DFT results

According to HSE06, MnPt3Ga2 (space group #164) (remark: not the ground state) has a calculated band gap of 0.00 eV.
At the r2SCAN level, CaSn2As (space group #123) (same cell size and shape as CaSn2Sb) shows a calculated band gap of 0.00 eV.
At the HSE06@PBE level, LiPN2 (space group I-42d) shows a calculated band gap of 5.11 eV.
According to r2SCAN, NbTa2Mo (space group #225) has a calculated band gap of 0.00 eV.
According to LDA, YScAs2O8 (space group I-4m2) has a calculated band gap of 3.97 eV.
According to LDA, CsKS (space group R-3m) has a calculated band gap of 2.16 eV.
At the vdW-DF-cx level, Mn3Pb (space group #225) (same cell size and shape as Mn3Ge) (remark: doubtful) shows a calculated band gap of 0.00 eV.
At the LDA level, CsIS2O (space group #8) shows a calculated band gap of 1.29 eV.
At the LDA level, HfTaWMo (space group #6) (same cell size and shape as TiTaWMo) shows a calculated band gap of 0.00 eV.
According to HSE06, Ga4As3Sb (space group #121) has a calculated band gap of 0.96 eV. Experimentally, GaAs0.75Sb0.25 (alloy, F-43m) has a band gap of 1.08 eV (film, 300 K, photoemission).
At the LDA level, GaAlTeS (space group #156) (-2.4% (0001) biaxial strain, out-of-plane dimension fixed) shows a calculated band gap of 0.24 eV.
At the PBEsol level, BaMgIn3 (space group #119) (+1% (001) biaxial strain, out-of-plane dimension fixed) shows a calculated band gap of 0.00 eV.
According to GLLB-SC, zinc blende ZnSe (space group #216) has a calculated band gap of 2.29 eV. As measured, it has a band gap of 2.58 eV (298 K).
At the mBJ level, NaAuO2 (space group C2/m) shows a calculated band gap of 2.69 eV.
According to OFR2, In3Ga2Bi2 (space group #12) (remark: doubtful: it relaxed to a cell whose proportions differ from the given one's by over 8%) has a calculated band gap of 0.00 eV.
At the WC level, NaAgTe (space group #216) shows a calculated band gap of 0.40 eV.
According to HSE06, BaAu2SiO3Se (space group #1) has a calculated band gap of 1.84 eV.
According to r²SCAN+D3(BJ)-ATM+SOC, InGa5B2Sb8 (space group R3m) (-3% uniaxial strain along [11-20]) has a calculated band gap of 0.00 eV.
At the HSE12 level, RuTiAl (space group I4mm) (+2.25% shear strain between [110] and [001]) shows a calculated band gap of 0.00 eV.
At the GAM level, RhPt3Zn4 (space group #123) (shear strain of +1.5% between the [100] and [001] directions) shows a calculated band gap of 0.00 eV.
According to r2SCAN, TaPd (space group #129) (+3% (001) biaxial strain, out-of-plane dimension fixed) has a calculated band gap of 0.00 eV.
According to HSE06, SrTiF6 (strontium hexafluorotitanate) (space group #166) has a calculated band gap of 6.56 eV.
According to r2SCAN, GaAlSb2 (space group #12) has a calculated band gap of 0.29 eV.
At the HSE06 level, RhPtAl2 (space group Cmmm) (on the lattice of RhNiAl2) (remark: doubtful: it relaxed to a cell whose proportions differ from the given one's by over 8%) shows a calculated band gap of 0.00 eV.